rev-vdW-DF2 gives CH2OH/Ru(10-15) precovered with dmpd at a density of 1.2 nm⁻² (1.69 nm² cell, dmpd: 2,4-dimethylpentadienyl) (remark: this method missed its lab check on clean surfaces) a formation energy (against CH4(g), H2O(g) and H2(g)) of 0.52 eV.
r2SCAN predicts that H interstitial in 4:1:1 (In:Sn:Zn) amorphous In-Sn-Zn oxide (q = -1, H–Zn = 1.72 Å, H–In = 1.93 Å, nearest O at 2.50 Å from H) (remark: a learned potential made the glass; this method's wavenumbers just missed their lab check) has a highest harmonic wavenumber of H of 1420 cm-1 and a Bader charge of H of -0.45 e.
r2SCAN on HSE06 geometries predicts that the carbon–yttrium complex (C_{O}–Y_{Al}) in sapphire (Al2O3) (charge +1, spin 1/2, about C1 symmetry, nucleus: C with 1 O at 1.54 Å, 3 Al at 1.98 to 2.10 Å and 1 Y at 2.49 Å, part of the defect and with the most spin) (remark: a lower, rearranged state exists) has a net spin on the atom (in its Voronoi cell) of 0.695 electrons.
HSE06 gives a substitutional platinum impurity at the indium site in cubic InP (F-43m) (charge +1, spin 1, about Cs symmetry, nucleus: In with 4 P at 2.55 to 2.59 Å, 4.18 Å from the atom with the most spin, mean of 2 alike) (remark: the ground state is unsure) a net spin on the atom (in its Voronoi cell) of 0.023 electrons, a net s spin on the atom (in its PAW sphere) of 0.002 electrons, a net p spin on the atom (in its PAW sphere) of 0.017 electrons and a net d spin on the atom (in its PAW sphere) of 0.008 electrons.
DD-RSH-CAM predicts that Mn on Ti's site in rhombohedral BaTiO3 (R3m) (remark: less sure for a partly filled d or f shell; this method missed its lab check) has a transition level above valence band (+2/0) of 1.26 eV, a transition level below conduction band (+2/0) of 3.93 eV, a transition level above valence band (0/-1) of 1.57 eV, a transition level below conduction band (0/-1) of 3.62 eV, a transition level above valence band (-1/-2) of 2.18 eV and a transition level below conduction band (-1/-2) of 3.01 eV.
BEEF-vdW on rescaled rev-vdW-DF2 geometries gives outward diffusion of Cl at the Ni/Si-terminated NiSi(111) surface (axes b < a < c, 1.3 Cl atoms/nm², from its most stable site 2.15 to 4.3 Å deep to that on the surface) (remark: not checked against measurements; a whole plane shifted sideways, so it may depend on the slab's size; metastable, as a structure with a displaced host atom lies over 1 eV lower; the saddle leads to a state with a displaced host atom) an overall barrier (without zero-point energy) of 0.00 eV.
ωB97M-V/SMD//B3LYP-D4 predicts that the aqueous oxidation of the Ge-H bond of GeH2(SiH3)-H (a cluster model of SiGe) by ClO⁻ (3 further explicit waters, etchant at 1 mol/L, one-step oxidation) (remark: this method missed its lab check; the change with temperature is unreliable; B3LYP-D4 and ωB97M-V disagree, so the saddle may be misplaced; only the oxidant's O transfer was searched, and its Cl transfer may be much faster; ωB97M-V's barriers for Ge and SiGe are far above those from measured etch rates) has a Gibbs energy barrier at 80 °C (largest rise from the reactants or any minimum reached first) of 142.7 kJ/mol and a log10 of the Eyring rate per bond in s⁻¹ (80 °C, 1 mol/L of etchant) of -8.2.
r2SCAN+rVV10//rev-vdW-DF2 gives the reaction C2H2* → 2 CH* on Sc/Si-terminated ScSi(010) (axes c < a < b) (remark: not checked against measurements) a reaction energy (each species adsorbed separately) of 0.15 eV.
ωB97M-V//ωB97X-D3(BJ) gives the gas-phase insertion SiCl(CH3)3 + SiHCl → CH3Si(CH3)2SiHCl2 (remark: this method missed its lab check on activation energies) an activation enthalpy at 298 K (from separated reactants, singlet path) of 18.0 kJ/mol.
r2SCAN predicts that a substitutional nickel impurity at the hafnium site in HfC (Fm-3m) (remark: not checked against measurements) has a solution energy (against bulk Ni and bulk Hf) of 6.11 eV.
RPBE//rev-vdW-DF2 predicts that SiH3SiH2 adsorbed on Si-terminated tetragonal WSi2(112) precovered with 16.9 F per nm² (1.24 nm² cell) (remark: the same calculation in rev-vdW-DF2 missed its lab check on clean surfaces; the surface itself rearranges; the layer rearranges into a lower form than its reference; may include a further rebuilding of the surface) has a formation energy (against SiH4(g) and H2(g)) of 1.61 eV and a change in adsorption energy from the clean surface (positive if weaker) of 2.02 eV.
TASK on r2SCAN geometries predicts that bulk ZnTe (F-43m) in which Sb substitutes for 6.25% of the Te (N_Sb = 1.1×10²¹ cm⁻³) (ordered neutral dopants, r2SCAN+rVV10 lattice parameters of the pristine host, spin-orbit coupling neglected) (remark: not checked against measurements) has a Fermi level below the valence band edge (undoped host with as many holes in jellium) of 0.257 eV.
DD-PBE0 on HSE06 geometries predicts that the chlorine–nitrogen complex (Cl_{O}–N_{O}) in monoclinic ZrO2 (charge state +1, total spin 1/2, O sites with CN = 3 (avg. O–Zr 2.09 Å) and CN = 3 (avg. 2.09 Å), point group ≈ C1) (remark: this charge is never the stable one) has a net spin on all the Cl atoms of 0.00 electrons, a net spin on all the N atoms of 0.85 electrons, a net spin on all the O atoms of 0.15 electrons and a net spin on all the Zr atoms of -0.01 electrons.
HSE06 on r2SCAN geometries predicts that heavily Bi-doped Si3Ge (P-4m2) with 1.04% substitution on the Si sublattice (3.8×10²⁰ cm⁻³) (ordered (non-random) alloy, ordered array of neutral dopants, site adjacent to 2 Si and 2 Ge atoms, undoped-host r2SCAN cell, site point group C2v, SOC off) (remark: this method missed its lab check; another form is close in energy, and other methods may prefer it) has a calculated change in the band gap (undoped host with as many electrons in jellium) of -0.017 eV.
B2GP-PLYP-D3(BJ)//ωB97X-D3(BJ) predicts that the gas-phase dissociation Pt(CO)2(PMe3) → Pt(CO)(PMe3) + CO (remark: not checked against measurements) has a bond dissociation energy at 0 K of 1.00 eV.
rev-vdW-DF2 predicts that O3 on EtCp-precovered Ir(111) (1.9 EtCp/nm²) (supercell area of 1.61 nm²) (remark: this method missed its lab check on clean surfaces; includes a transfer of charge that depends on the cell, and is probably overstated; an adsorbed state may be short-lived; only a state on top of the layer, and a chemisorbed one may have been missed; it may split as it lands) has an adsorption energy (negative if bound) of -0.82 eV.